Calculated properties

Task: estimate the r2SCAN result for rhombohedral InGaZnO4 (R3m) with Te substituting for 11.1% of the Ga (1.4×10²¹ dopants per cm³) (crystal with Ga and Zn in separate layers, periodic array of neutral dopants, at the undoped r2SCAN lattice, third-lowest competing form, site symmetry m) (remark: not checked against measurements).
Answer: energy relative to the preferred form with site symmetry m 0.47 eV, average distance from Te to its nearest neighbors 2.080 angstrom, smallest interatomic separation between Te and its nearest neighbors (NN) 2.056 angstrom, largest first-shell Te–neighbor separation 2.102 angstrom and Te off-centering distance 0.04 angstrom

Q: What does HSE06 give for N on O's site near the interface of amorphous Al2O3 on β-Ga2O3(-201) (3.3 Å into the β-Ga2O3 from interface 1) (remark: one site in one model; shallow levels aren't counted; includes a wider rearrangement of the stack; a more oxidized form may be more stable; a charge that is stable in HSE06 wasn't tried in r2SCAN)?
A: The stable charge with the Fermi level at the VBM of β-Ga2O3 is 5 e and the stable charge with the Fermi level at the CBM of β-Ga2O3 is -1 e.

Task: estimate the ωB97X-D3(BJ) result for the gas-phase protonolysis TS for Al(CH3)2Cl + CH3C(O)OH → Al(CH3C(O)O)(CH3)Cl + CH4 (along the singlet reaction coordinate).
Answer: H···C separation in the nascent bond 1.44 angstrom and Mayer bond index for the forming H-C bond 0.42

Task: estimate the r²SCAN ΔSCF on r²SCAN+rVV10 geometries result for a C atom (bonded to O and 2 C; one of 2 alike) of intact adsorbed acetylacetone (enol) on fluorinated ZnO(10-10) (wurtzite) with F at 11.9 per nm² (surface coverage 0.75 nm⁻²) (remark: its lab check passed, but had no case like this; the surface is metastable, as it has a lower form; at best metastable, as a reacted form is lower; a bond of the surface opens; less sure, as electrons probably drifted into a level that the hole pulls down).
Answer: C 1s binding energy (referenced to the vacuum level of the adsorbate-free surface, calibrated to one measured line) 293.86 eV

Q: What does PBEsol ΔSCF on r²SCAN+rVV10 geometries give for an O atom (in C2H6AlO; bonded to H and Al, and to La of the surface; accepting 2 H bonds from O) of the adsorbed product of the step O-AlEt2* + H2O → O-AlEt(OH)* + C2H6 (earlier: AlEt3 monomer binds at O-H and loses Et as C2H6) on hydroxyl-terminated hexagonal La2O3(0001) with a surface OH density of 10.0 nm⁻² (surface coverage 0.83 nm⁻²) (remark: not checked against measurements; one of several forms of this termination; the surface is metastable, as it has a lower form; the product may have lower forms; a little less sure, as it converged slowly)?
A: The oxygen 1s core-electron binding energy shift (ΔCEBE) from O bonded to 2 H in gaseous H2O is -3.98 eV.

Task: estimate the r²SCAN + one-dimensional multiphonon theory with HSE06 coupling result for Se at the O position in bixbyite In2O3 in Ia-3 (total magnetic moment 0 μB for q = +2 and 1 μB for q = +1) (remark: one charge is never the lowest (negative U); from an extrapolated curve; other routes probably dominate; such values missed their lab check badly, and real capture can be far faster).
Answer: direct multiphonon-emission cross section for conduction-band electron capture at room temperature, q = +2 1.2e-18 cm²

Q: What does harmonic transition-state theory on rev-vdW-DF2 give for adsorbed CHCHCH → adsorbed CHCHC + adsorbed H on θ-CuAl2(101) with Al/Cu termination (remark: this method missed its lab check on barriers; the surface itself rearranges)?
A: The log10 k_fwd (s⁻¹) at 200 °C is 1.8, the log10 k_fwd (s⁻¹) at 300 °C is 3.8, the log10 k_fwd (s⁻¹) at 400 °C is 5.2 and the log10 of the reverse rate coefficient in s⁻¹ per surface site at 300 °C, for unit coverages of the reacting species is 4.4.

Task: estimate the DD-PBE0 on HSE06 geometries result for a Ca interstitial in diamond cubic Si in Fd-3m (charge 0, spin 1, about C3v symmetry, nucleus: Si with 4 Si at 2.31 to 2.49 Å and 1 Ca at 2.56 Å, 2.56 Å from the atom with the most spin, mean of 3 alike) (remark: probably depends on the cell's size; the isotropic part lacks core polarization).
Answer: A_iso(²⁹Si) -42.5 MHz and ²⁹Si anisotropic HFCC A_aniso (A∥ = A_iso + 2A_aniso) -0.81 MHz

Task: estimate the r²SCAN+rVV10 result for a loss peak (mostly the O-H stretch of weakly hydrogen-bonded OH bonded to Si) in the infrared difference spectrum (after less before, reacting groups only, field normal to the surface, 20 cm-1 line width) of the step O-Ru(C5H5)* + H2O → O-Ru(OH)* + CpH (earlier: RuCp2 binds at O-H and loses Cp as CpH) on alpha-cristobalite SiO2 (101) surface carrying 4.9 × 10¹⁴ single silanols/cm² (in-plane cell area of 1.6 nm²) (remark: not checked against measurements; the product may have lower forms).
Answer: infrared (IR) absorption intensity lost per simulation cell, as for one line of the same height 1.8 km/mol

Q: What does HSE06 give for the Si–B complex (Si_C–B_C) in 4H-SiC (4H polytype, charge 0, spin 1/2, on the quasi-cubic site of C and the quasi-cubic site of C, about C1 symmetry, nucleus: C with 4 Si at 1.88 to 1.90 Å, 6.15 Å from the atom with the most spin)?
A: The smallest-magnitude principal value of the ¹³C hyperfine tensor is 9.93 MHz, the intermediate-magnitude principal value of the ¹³C hyperfine tensor is 10.0 MHz, the largest-magnitude principal component of the carbon-13 HFC tensor is 22.2 MHz and the core contribution to A_iso(¹³C) is -4.23 MHz.

Q: What does PBEsol give for Mg_3/θ-TaN(0001)-Ta (clean surface, Ta-terminated) (minimum-energy surface-parallel geometry)?
A: The shortest Mg-Mg bond length in the cluster is 3.16 angstrom, the nearest-neighbour distance to surface Ta is 2.90 angstrom, the net Bader charge of the cluster is 2.50 e, the μ_spin(cluster), Hirshfeld is 0.0 μ_B and the E_adh (vs. isolated cluster at its as-adsorbed geometry, positive if bound) is 6.31 eV.

Q: What does ωB97X-D3(BJ) give for the gas-phase reaction CpRh(C2H4)2 + PH3 → Rh(C2H4)2(PH2) + C5H6?
A: The r_Rh–P (new bond in product 1) is 2.18 angstrom, the Mayer bond index for the Rh-P bond formed in the first product is 1.26, the first product's Hirshfeld charge on rhodium is 0.29 e, the H-C distance (new bond, second product) is 1.11 angstrom and the second-product Mayer bond order for the newly created H–C bond is 0.92.